WO3 (P4/nmm) (-1.5% biaxial strain in the (001) plane) was studied in GGA-PBEsol, where its ε⊥ (normal to the (001) plane) equals 1.435 %.
Within r²SCANh, Ce2CdSnO6 (R3) is found to have a calculated lowest direct bandgap of 1.496 eV.
Within GGA-PBEsol, Zr6Al2CO (C2/m) (+1.2% isotropic strain within the (001) plane) is found to have a maximum first-shell bond length around carbon of 2.292 Å and an ε⊥ (normal to the (001) plane) of -0.800 %.
Within PET-OMat-S (machine-learned potential), Ta2W2GeSi7 (Imm2) is found to have a frequency of the lowest Γ-point optical mode (negative values denote imaginary frequencies) of 126.8 cm-1.
Within PBE+D3(BJ), SnCdO2 (Pm) (at the lattice parameters of SnZnO2) (remark: doubtful: the gap is so narrow that the bands may be crossed or inverted) is found to have a calculated energy band gap of 0.07 eV.
Within PBE+U, Ba2Mn6O13 (C2/m) is found to have a ΔEf of -2.18 eV atom⁻¹.
InGa2P3 (P3m1) was studied in GGA-PBEsol, where its crystallographic density Dx equals 4.404 g/cm³, its average nearest-neighbour interatomic distance equals 2.380 Å, its length of lattice vector a equals 3.946 Å, its c lattice constant equals 9.708 Å and its average of the 4 shortest interatomic distances from the P site equals 2.422 Å.
MgNi4S6 (R-3) was studied in GGA-PBEsol, where its volume per atom equals 14.2 Å3/atom.
TiTaCo6 (P4/mmm) was studied in GGA-PBE, where its ΔEf equals -0.24 eV atom⁻¹.
AuCd (Pm-3m) (at the lattice parameters of AuZn) was studied in GGA-PBEsol, where its DOS within ~0.2 eV of EF equals 0.219 states/eV per atom, its average band velocity magnitude at EF equals 15.58 10⁵ m/s, its elastic stiffness c11 equals 291.3 GPa, its elastic stiffness c12 equals 293.4 GPa and its elastic stiffness c44 equals 127.0 GPa.
Cu2AgSn (Fm-3m) (+1.5% isotropic strain within the (001) plane) was studied in r²SCAN, where its volume per atom equals 15.7 Å3/atom.
Cs2Ag2TiTe4 (P4_2/mcm) was studied in PET-MAD-S 1.6 (machine-learned potential), where its G_VRH equals 10.36 GPa, its VRH Young's modulus equals 26.59 GPa, its elastic stiffness c11 equals 37.87 GPa, its elastic stiffness c12 equals 12.97 GPa, its elastic stiffness c13 equals 14.19 GPa and its elastic stiffness c33 equals 27.48 GPa.